Simulation summary

Task: estimate the r²SCAN result for rhombohedral Sc4In4Te7Se (R3m).
Answer: formation energy referenced to the R3m phases of ScInTe2 and ScInSe2 2.680 meV per atom